Calculations on Mo3 Se2 Te6 W1 [Pm] with rev-vdW-DF2 yield an average distance from Se to its 3 nearest neighbors of 2.556 Å.

With r2SCAN, we obtain for Ru2 Sc1 Si2 Ta1 [Pmn21] an atomic volume of 15.2 Å³/atom.

With BLYP, we obtain for the (100) surface of Hf1 Ti2 [C2/m] (d_slab = 4.8 Å) a N(E) within ~0.2 eV of EF of 1.572 states/eV per atom.

Calculations on the (110) surface of SrMgScCd [P4mm] (10.4 Å film) with LDA yield a work function of 3.39 eV.

Calculations on Ge5Si4C3 [Cm] with MACE-MPA-0 (machine-learned potential) yield an incompressibility of 102 GPa.

With PW91, we obtain for a two-dimensional structure of Mn2 P1 Sb1 Se6 a largest atomic spin magnetic moment of 3.678 Bohr magnetons.

With HSE03, we obtain for a neutral C vacancy (site 4 of 5) in SnSi4C5 [P3m1] (30-atom cell) (remark: doubtful: the moment doesn't fit the electron count, so bands are partly filled on this k-mesh) a net magnetic moment of the simulation cell (spin only) of 0.667 Bohr magnetons and a largest atomic spin magnetic moment of 0.063 Bohr magnetons.

Calculations on As2 Cu1 P2 Pd5 [Fmm2] with PET-OMAD-S (machine-learned potential) yield an enthalpy of formation of -0.21 eV atom⁻¹.

Calculations on a carbon-on-nitrogen substitution (C_{N}) (next to 3 Hf and 3 Zr) in Hf1 N3 Ti1 Zr1 [P3m1] (substitution level 1/12) with LDA yield a N(E) within ~0.4 eV of EF of 0.334 states/eV per atom.

With SevenNet-0 (machine-learned potential), we obtain for a gallium-on-germanium substitution (Ga_{Ge}) (site 3 of 3) in Ge3 Si5 [P3m1] (substitution level 1/12) an energy of substitution of 0.18 eV.

Calculations on the (010) surface of TiPdSi2 [P21/m] (7.0 Å film) with PBEsol yield a surface energy σ of 1.57 J/m^2.

With r2SCAN+SOC, we obtain for the (101) surface of Th3Si2 [P4/mbm] (7.3 Å film) a N(E) within ~0.2 eV of EF of 0.851 states/eV per atom.